hydroxylated α-Al2O3(0001), with 15.3 bridging OH per nm², surface O atom (bonded to 2 Al, and to Si of the adsorbate; accepting an H bond from O; 0.1 Å above the adsorbate-free surface's top heavy atom) beside the adsorbed product of the step O-H* + SiH2(NHtBu)2 → O-SiH2(NHtBu)* + tBuNH2, coverage 0.73 per nm² by PBEsol ΔSCF on r2SCAN+rVV10 geometries (remark: its lab check passed, but had no case like this; the product may have lower forms) → O 1s binding energy (referenced to the vacuum level of the adsorbate-free surface, calibrated to one measured line) 535.23 eV, O 1s CLS relative to the substrate component 0.89 eV
low-cristobalite SiO₂ (101) facet terminated by single silanols at 4.9/nm², surface O atom (bonded to H and Si, and to Hf of the adsorbate; level with the adsorbate-free surface's top heavy atom) beside the adsorbed product of the step O-H* + Hf(OiPr)4 → O-Hf(OiPr)3* + iPrOH, areal coverage of 0.61 per square nanometer by HSE06 ΔSCF on r2SCAN+rVV10 geometries (remark: its lab check passed, but had no case like this; the product may have lower forms) → O 1s binding energy (referenced to the vacuum level of the adsorbate-free surface, calibrated to one measured line) 539.30 eV, O 1s CLS relative to the substrate component 1.35 eV
(1̄11)-oriented monoclinic HfO₂ after surface hydroxylation (2.3 × 10¹⁴ terminal and 2.3 × 10¹⁴ bridging OH groups/cm²), surface O atom (bonded to Hf, and to Hf of the adsorbate; 0.1 Å above the adsorbate-free surface's top heavy atom) beside the adsorbed product of the step (O)2HfCl2* + H2O → (O)2HfCl(OH)* + HCl (earlier: HfCl4 binds at O-H and loses Cl as HCl, then the grafted group loses Cl as HCl to another O-H), areal coverage of 0.76 per square nanometer by PBEsol ΔSCF on r2SCAN+rVV10 geometries (remark: its lab check passed, but had no case like this; the product may have lower forms) → O 1s binding energy (referenced to the vacuum level of the adsorbate-free surface, calibrated to one measured line) 535.21 eV, O 1s CLS relative to the substrate component -0.14 eV